Simulation summary

Crystal; System; Functional; Theoretical smallest direct gap [eV]
CdI2-type MgI2; +3.38% shear deformation between [1-100] and [11-20]; HSE06@PBE; 4.683